Formula & Case & Theory & Remark & Result \\
\hline
rutile SnO₂, clean (110) surface & ordered monolayer of the phosphonic acid C12H11O3P (R-PO(OH)2 → RPO3H* + H*, R = biphenyl-4-yl, H* on a surface anion), surface density 4.66 molecules per nm², 2 in each cell & BEEF-vdW on rev-vdW-DF2 geometries & not checked against measurements; sensitive to the slab's thickness; not every molecule is bonded to the surface; protons moved, so the layer isn't quite the equation's product & energy of reaction per attached molecule starting from the unfunctionalised substrate and the gas (negative if downhill) -2.35 eV \\
hexagonal La₂O₃, clean (0001) surface & ordered monolayer of the phosphonic acid C10H6F17O3P (R-PO(OH)2 → RPO3H* + H*, R = 1H,1H,2H,2H-perfluorodecyl, H* on a surface anion), surface density 2.49 molecules per nm², 1 in each cell & r²SCAN+rVV10 on rev-vdW-DF2 geometries & not checked against measurements; protons moved, so the layer isn't quite the equation's product; includes a rearrangement of the surface & energy of reaction per attached molecule starting from the unfunctionalised substrate and the gas (negative if downhill) -4.70 eV \\
bare wurtzite ZnO(10-10) & ordered monolayer of the thiol C6HF5S (R-SH → RS* + H*, R = pentafluorophenyl, H* on a surface anion), 2.39 molecules per nm², 2 per cell & optB88-vdW on rev-vdW-DF2 geometries & not checked against measurements & energy of reaction per attached molecule starting from the unfunctionalised substrate and the gas (negative if downhill) -2.47 eV \\
Ir(111) (clean surface) & ordered monolayer of the thiol C11H24OS (R-SH → RS* + ½ H2, R = 11-hydroxyundecyl), surface density 4.49 molecules per nm², 2 in each cell & rev-vdW-DF2 & not checked against measurements; a thicker slab probably binds a little more strongly & energy of reaction per attached molecule starting from the unfunctionalised substrate and the gas (negative if downhill) -2.70 eV; areal reaction energy ΔE/A (uncoated surface and gas as reference, ΔE < 0 favorable) -12.1 eV/nm² \\
adsorbate-free TiN(100) & ordered monolayer of the phosphonic acid C12H24F3O3P (R-PO(OH)2 → RPO3H* + ½ H2, R = 12,12,12-trifluorododecyl), surface density 3.74 molecules per nm², 1 in each cell & BEEF-vdW on rev-vdW-DF2 geometries & not checked against measurements & energy of reaction per attached molecule starting from the unfunctionalised substrate and the gas (negative if downhill) -3.30 eV; bare-substrate work function 3.15 eV \\
bare Pt(111) & ordered monolayer of the carboxylic acid C5H10O2 (R-COOH → RCOO* + ½ H2, R = butyl), 4.28 molecules per nm², 2 per cell & optB88-vdW on rev-vdW-DF2 geometries & not checked against measurements & energy of reaction per attached molecule starting from the unfunctionalised substrate and the gas (negative if downhill) -0.84 eV \\
rutile TiO₂, clean (110) surface & ordered monolayer of the phosphonic acid C12H11O3P (R-PO(OH)2 → RPO3H* + H*, R = biphenyl-4-yl, H* on a surface anion), surface density 5.23 molecules per nm², 2 in each cell & optB88-vdW on rev-vdW-DF2 geometries & not checked against measurements; sensitive to the slab's thickness; not every molecule is bonded to the surface; protons moved, so the layer isn't quite the equation's product & energy of reaction per attached molecule starting from the unfunctionalised substrate and the gas (negative if downhill) -2.75 eV \\
bare (11̄02)-oriented α-Al₂O₃ substrate & ordered monolayer of the sulfonic acid C12H26O3S (R-SO3H → RSO3* + H*, R = dodecyl, H* on a surface anion), surface density 4.11 molecules per nm², 1 in each cell & BEEF-vdW on rev-vdW-DF2 geometries & not checked against measurements & energy of reaction per attached molecule starting from the unfunctionalised substrate and the gas (negative if downhill) -3.69 eV \\